| Formula | Space group | Method | Result |
|---|---|---|---|
| Ir$_4$Zn$_2$InSn intermetallic | P4/mmm | r²SCAN | V$_{zz}$ at the Ir nucleus -2.10 ×10²¹ V/m²; (V$_{xx}$ − V$_{yy}$)/V$_{zz}$ at the Ir site 0.77; Ir quadrupolar coupling magnitude 41.4 MHz; max. NQR freq. (Ir) 22.7 MHz |
| OsBr2Cl8 | C2/m | r2SCAN+rVV10 | V$_{zz}$ at the Os nucleus 18.3 ×10²¹ V/m²; (V$_{xx}$ − V$_{yy}$)/V$_{zz}$ at the Os site 0.29; Os quadrupolar coupling magnitude 381 MHz; max. NQR freq. (Os) 193 MHz |
| CaTiNbIr$_2$ intermetallic | I$\bar{4}$m2 | r²SCAN | V$_{zz}$ at the Ir nucleus -25.5 ×10²¹ V/m²; (V$_{xx}$ − V$_{yy}$)/V$_{zz}$ at the Ir site 0.13; Ir quadrupolar coupling magnitude 504 MHz; max. NQR freq. (Ir) 253 MHz |
| CrNi$_2$Ir intermetallic | I$\bar{4}$m2 | r²SCAN | V$_{zz}$ at the Ir nucleus 0.73 ×10²¹ V/m²; (V$_{xx}$ − V$_{yy}$)/V$_{zz}$ at the Ir site 0.29 |
| MgHgSe2 | P3m1 | r2SCAN+rVV10 | V$_{zz}$ at the Hg nucleus -24.1 ×10²¹ V/m²; (V$_{xx}$ − V$_{yy}$)/V$_{zz}$ at the Hg site 0.00 |
| Sr$_2$IrPtIn$_4$ intermetallic | Amm2 | r²SCAN | V$_{zz}$ at the Ir nucleus 15.4 ×10²¹ V/m²; (V$_{xx}$ − V$_{yy}$)/V$_{zz}$ at the Ir site 0.03; Ir quadrupolar coupling magnitude 304 MHz; max. NQR freq. (Ir) 152 MHz; V$_{zz}$ at the Pt nucleus 17.6 ×10²¹ V/m²; (V$_{xx}$ − V$_{yy}$)/V$_{zz}$ at the Pt site 0.18 |
| Ca6RhPd | C2/m | r2SCAN+rVV10 | V$_{zz}$ at the Rh nucleus -0.91 ×10²¹ V/m²; (V$_{xx}$ − V$_{yy}$)/V$_{zz}$ at the Rh site 0.57; V$_{zz}$ at the Pd nucleus -2.18 ×10²¹ V/m²; (V$_{xx}$ − V$_{yy}$)/V$_{zz}$ at the Pd site 0.08; Pd quadrupolar coupling magnitude 34.8 MHz; max. NQR freq. (Pd) 10.4 MHz |
| ZnAuTe2 | I-42d | r2SCAN+rVV10 | V$_{zz}$ at the Au nucleus 2.15 ×10²¹ V/m²; (V$_{xx}$ − V$_{yy}$)/V$_{zz}$ at the Au site 0.00 |
| barium gold silicide (Ba$_2$AuSi) | Cmcm | r²SCAN | V$_{zz}$ at the Au nucleus 6.65 ×10²¹ V/m²; (V$_{xx}$ − V$_{yy}$)/V$_{zz}$ at the Au site 0.82; Au quadrupolar coupling magnitude 87.9 MHz; max. NQR freq. (Au) 48.7 MHz |
| Y$_2$Pt$_2$In intermetallic | Cmmm | r²SCAN | V$_{zz}$ at the Pt nucleus 37.4 ×10²¹ V/m²; (V$_{xx}$ − V$_{yy}$)/V$_{zz}$ at the Pt site 0.84 |
| Ba$_4$AgIn$_3$ intermetallic | P4/mmm | r²SCAN | V$_{zz}$ at the Ag nucleus -2.84 ×10²¹ V/m²; (V$_{xx}$ − V$_{yy}$)/V$_{zz}$ at the Ag site 0.00 |
| Sr$_4$Ir$_2$In$_3$ intermetallic | C2/m | r²SCAN | V$_{zz}$ at the Ir nucleus 17.4 ×10²¹ V/m²; (V$_{xx}$ − V$_{yy}$)/V$_{zz}$ at the Ir site 0.72; Ir quadrupolar coupling magnitude 344 MHz; max. NQR freq. (Ir) 186 MHz |
| Ca3MgAu2 | Immm | r²SCAN | V$_{zz}$ at the Au nucleus 9.23 ×10²¹ V/m²; (V$_{xx}$ − V$_{yy}$)/V$_{zz}$ at the Au site 0.94 |
| lanthanum iridium germanide (La$_3$Ir$_2$Ge$_4$) | C2/m | r²SCAN | V$_{zz}$ at the Ir nucleus 33.8 ×10²¹ V/m²; (V$_{xx}$ − V$_{yy}$)/V$_{zz}$ at the Ir site 0.23; Ir quadrupolar coupling magnitude 667 MHz; max. NQR freq. (Ir) 336 MHz |
| Cu$_4$AuAl intermetallic | C2/m | r²SCAN | V$_{zz}$ at the Au nucleus 5.19 ×10²¹ V/m²; (V$_{xx}$ − V$_{yy}$)/V$_{zz}$ at the Au site 0.64; Au quadrupolar coupling magnitude 68.7 MHz; max. NQR freq. (Au) 36.6 MHz |
| Cs3TlAu6S5 | P31m | r2SCAN+rVV10 | V$_{zz}$ at the Au nucleus -53.6 ×10²¹ V/m²; (V$_{xx}$ − V$_{yy}$)/V$_{zz}$ at the Au site 0.08; Au quadrupolar coupling magnitude 709 MHz; max. NQR freq. (Au) 355 MHz |